{"compound": "Si6Ge5Sn", "space_group": "P-4m2, no. 115", "system": "Sn_Ge (q = 0) defect (site 1 of 3), 24-atom simulation cell, with respect to the elemental phases", "method": "r2SCAN+rVV10", "E_f [eV]": 0.47}